DFT results

ZrTcB4 (Cmmm)
functional: DFT-r2SCAN
density: 6.68 g/cm3
decomposition energy (negative if stable): 94 meV/atom
crystal binding energy relative to isolated atoms: 6.79 eV atom⁻¹
Fermi-level density of states: 0.29 per eV per atom

Hf2TaWNi4 (P4/mmm)
functional: DFT-r2SCAN
density: 13.56 g/cm3
decomposition energy (negative if stable): 204 meV/atom
crystal binding energy relative to isolated atoms: 6.10 eV atom⁻¹
Fermi-level density of states: 0.69 per eV per atom